Calculations on BeZnS2 (Pna21) with HSE06 yield a theoretical direct gap E_g^dir of 4.74 eV and a theoretical energy gap including spin-orbit interaction of 4.64 eV.
With HSE06, we obtain for AlAgBa2S4 (P21/c) a theoretical direct gap E_g^dir of 3.02 eV and a theoretical energy gap including spin-orbit interaction of 3.01 eV.